DFT results

At the r2SCAN+SOC level, the Ag1 Ca1 Ga1 Mg1(110) surface (F-43m) (4.9 Å film) (remark: doubtful: it includes the strain energy of another functional's geometry) shows a surface energy σ of 0.65 J m-2.